Crystal & Space group & Functional & Remark & Top optical phonon [cm-1] \\
\hline
La2RuSe & P4/mmm & HSE06 & without LO-TO splitting & 209 \\